HgSe2TeZn2 in P3m1; Stillinger-Weber (force field); B0: 62 GPa
Pt7ZnCu in P312; HSE06; B0: 242 GPa
HfSe8TaTiZr in P2/m; rVV10; B0: 38 GPa
AsBa3 in R-3m; PET-OMat-S (machine-learned potential); B0: 12 GPa